{"compound": "Re diffusion along the Σ5 (310)[001] symmetric tilt grain boundary in fcc Rh", "method": "r2SCAN meta-GGA", "remark": "this method missed its lab check", "Em(Re_Rh–V_Rh) along [001] [eV]": 1.19, "Em(Re_Rh–V_Rh) along [1-30] [eV]": 1.30, "rhenium interstitial or interstitialcy migration barrier in the [001] direction [eV]": 0.41, "rhenium interstitial or interstitialcy migration barrier in the [1-30] direction [eV]": 0.83}